fluorine-terminated silicon (100) in the 2×1 reconstruction (one F at each end of every dimer), one impact of a neutral 15 eV Ar atom, incident along the normal, on a line that passes 1.31 Å from Si 2.5 Å below the top and 0.63 Å from Si 3.9 Å below the top, slab at 0 K, depths below the host's highest atom, negative above it / r²SCAN molecular dynamics (remark: one trajectory, not a mean) / total kinetic energy of the slab atoms after 48.8 fs: 0.81 eV / total kinetic energy of the slab atoms after 57.7 fs: 0.96 eV / total kinetic energy of the slab atoms after 68.5 fs: 1.86 eV / total kinetic energy of the slab atoms after 82.6 fs: 2.66 eV / total kinetic energy of the slab atoms after 157.6 fs: 4.66 eV / total kinetic energy of the slab atoms after 211.6 fs: 6.32 eV
bare W(100) surface, one impact of a neutral 25 eV He atom, normally incident, aimed 0.70 Å from a top-layer W atom and 1.57 Å from one 1.5 Å deep, substrate temperature 0 K, depths relative to the highest substrate atom, negative above it / r²SCAN molecular dynamics (remark: one trajectory, not a mean) / total kinetic energy of the slab atoms after 0.4 fs: 0.00 eV / total kinetic energy of the slab atoms after 2.2 fs: 0.00 eV / total kinetic energy of the slab atoms after 4.1 fs: 0.00 eV / total kinetic energy of the slab atoms after 6 fs: 0.00 eV / total kinetic energy of the slab atoms after 8.1 fs: 0.07 eV / total kinetic energy of the slab atoms after 8.6 fs: 0.17 eV
fluorinated monoclinic HfO2(-111), with 18.3 F per nm², one impact of a neutral 50 eV Ar atom, incident along the normal, aimed at a point 0.1 Å from the middle of the widest gap between the top atoms, on a line that passes 1.73 Å from F 1.0 Å above the top and 1.85 Å from F 0.3 Å above the top, slab at 0 K, depths below the host's highest atom, negative above it / r²SCAN molecular dynamics (remark: one trajectory, not a mean) / total kinetic energy of the slab atoms after 25.2 fs: 13.76 eV / total kinetic energy of the slab atoms after 31.8 fs: 19.76 eV / total kinetic energy of the slab atoms after 38.7 fs: 21.34 eV / total kinetic energy of the slab atoms after 46.1 fs: 23.28 eV / total kinetic energy of the slab atoms after 61.5 fs: 16.71 eV / total kinetic energy of the slab atoms after 69.3 fs: 16.06 eV
bare Pt(111), one impact of a neutral 14.3 eV Xe atom, incident at 45° from the normal, on a line that passes 0.88 Å from Pt at the top and 1.29 Å from Pt at the top, slab at 0 K, depths below the host's highest atom, negative above it / r²SCAN molecular dynamics (remark: one trajectory, not a mean) / total kinetic energy of the slab atoms after 295.7 fs: 2.33 eV
initially bare Cu(111), after adding 9.1 Cl per nm², one impact of a neutral 25 eV Ar atom, incident along the normal, on a line that passes 0.30 Å from Cu 0.5 Å below the top and 1.30 Å from Cu 2.5 Å below the top, slab at 0 K, depths below the host's highest atom, negative above it / r²SCAN molecular dynamics (remark: one trajectory, not a mean) / total kinetic energy of the slab atoms after 1.2 fs: 0.00 eV / total kinetic energy of the slab atoms after 7.1 fs: 0.00 eV / total kinetic energy of the slab atoms after 13 fs: 0.00 eV / total kinetic energy of the slab atoms after 19 fs: 0.01 eV / total kinetic energy of the slab atoms after 25.1 fs: 0.11 eV / total kinetic energy of the slab atoms after 30.8 fs: 6.51 eV